First-principles data

With r²SCAN+U, we obtain for RuMnBa4O8 [Cmmm, orthorhombic] a net magnetization of 0.0 μB/atom. With r²SCAN+U, we obtain for V2F7 [P21] a net magnetization of 0.0 μB/atom. Calculations on VFeK2S4 [Fddd, orthorhombic] with r²SCAN+rVV10 yield a net magnetization of 0.0 μB/atom. With r2SCAN, we obtain for CuMn10Ge5 [I422, tetragonal] a net magnetization of 0.0 μB/atom.